DFT results

When HfZr2S2Te3Se (Cm, No. 8) is calculated with optB88-vdW (remark: doubtful: it includes the strain energy of another functional's geometry), the mixing enthalpy with respect to Cm HfZr2S2Se4 and Cm HfZr2S2Te4 is 2.546 meV/atom.